Calculated properties

| Formula | Space group | System | Functional | Remark | ⁹¹Zr Fermi contact term A_iso [MHz] |
|---|---|---|---|---|---|
| monoclinic ZrO2 | P21/c | Sn on Zr's site, charge +1, spin 1/2, about C1 symmetry, nucleus: Zr with 7 O at 2.04 to 2.25 Å, 2.22 Å from the atom with the most spin | r2SCAN on HSE06 geometries | the isotropic part is numerically unsure by about 3 MHz; the isotropic part lacks core polarization; in a test radical the isotropic part was over 25% off the all-electron value | 8.09 |